Simulation summary

[r²SCAN] a-InGaZnO4 cooled at a rate of 270 × 10¹² K/s, O atom (bonded to 2 In, 1 Ga and 1 Zn; 3.93 Å from the defect) at interstitial H (charge -1; as H on metal; nearest metals Zn at 1.6 Å, In at 1.8 Å, Zn at 3.0 Å, Ga at 3.2 Å and In at 3.3 Å) (remark: such values missed their lab check; a learned potential made the glass; usually not the lowest form at this charge; includes a lasting rearrangement of the glass; the sign means little, as η is near 1): electric quadrupole coupling constant C_Q of the O-17 nucleus = 2.96 MHz, quadrupole asymmetry parameter η = 0.90
[RPBE] SiO2 [P3121], α-quartz structure, in shear on (11-20) along [0001], other stresses relaxed (remark: the indices depend on the axes' setting, which may be turned 180° about c from the usual one): true (Cauchy) shear stress when sheared by 28% = 16.0 GPa, true (Cauchy) shear stress when sheared by 31.5% = 18.1 GPa
[one-shot HSE06 on r2SCAN+rVV10 orbitals and geometries] vacuum-separated HfO2 (-101) slab containing 8 cation layers and constructed from the monoclinic structure (space group P21/c), surface oxygen replaced by fluorine (2 F per O), 3 O exchanged per side per 35 Å² (remark: this method missed its lab check; the k-mesh can miss a band edge): ionisation energy I from bulk E_v (mean of top and bottom faces) = 9.18 eV
[PBEsol] Si(001)-2×1 with adsorbed H on all spectator sites, band of the bend of SiH bonded to Cl and two Si (mixed with the wag of SiH2 bonded to two Si; the lower in wavenumber of 2 such; one mode per cell) at the reacting site before the step Cl* + H* → HCl(g) (with both atoms from the first of two neighbouring top atoms that aren't dimerised (SiH-Cl and SiH-H); each site atom also has an outer H), A_cell = 2.4 nm² (remark: not checked against measurements): I_IR per cell (E ⊥ surface) = 0.0 km/mol